## orthorhombic F₄K₂Sr (Pbam, #55)
r²SCAN results
shear modulus: 15 GPa
Young's modulus: 40 GPa

## zircon-type scandium vanadate (I4₁/amd, #141)
r²SCAN results
shear modulus: 47 GPa
Young's modulus: 129 GPa